According to DFT-PBE, v_S (q = 0) in SnSeS [Imma] (24-atom cell, from the pure elements) has a ΔEf of 1.12 eV.
At the DFT-PBEsol level, Mn_Co (q = 0) in Co2Mn2N [Cmmm] (25-atom cell) (remark: doubtful) shows a mean radial displacement of the defect's first coordination shell (positive outward) of -0.037 Å and a maximum atomic displacement in the host lattice of 0.041 Å.